{"formula": "Au2B2SeS3", "sg": "C2", "xc": "r2SCAN with spin–orbit coupling", "undoped electrical conductivity over relaxation time at 900 K [×10¹⁸ per Ω m s]": 0.00028}
{"formula": "perovskite LaLuO3", "case": "at 300 K", "xc": "r²SCAN", "phononic part of the thermal conductivity for heat flow along the crystallographic a axis [W/m-K]": 2.9, "lattice contribution to the b-axis thermal conductivity [W/m-K]": 2.9, "lattice thermal conductivity along [001] [W/m-K]": 2.7}
{"formula": "CuHg2AlSe4", "sg": "I-4", "xc": "HSE06 with spin–orbit coupling", "intrinsic Seebeck coefficient at 600 K [μV/K]": -521, "intrinsic Seebeck coefficient at 900 K [μV/K]": -336}
{"formula": "HfZr2Se6", "sg": "P-3m1", "xc": "r2SCAN+rVV10", "phonon contribution to the Helmholtz free energy (T = 50 K) [meV atom⁻¹]": 26, "phonon contribution to the Helmholtz free energy (T = 100 K) [meV atom⁻¹]": 22, "phonon contribution to the Helmholtz free energy (T = 200 K) [meV atom⁻¹]": 1, "phonon contribution to the Helmholtz free energy (T = 298 K) [meV atom⁻¹]": -32, "phonon contribution to the Helmholtz free energy (T = 600 K) [meV atom⁻¹]": -176, "phonon contribution to the Helmholtz free energy (T = 1000 K) [meV atom⁻¹]": -426}